Computed values

crystal; symmetry; functional; remark; formation energy from the elements [eV/atom]
CoNiB; Fmmm; PBE; doubtful: it includes the strain energy of another functional's geometry; -0.2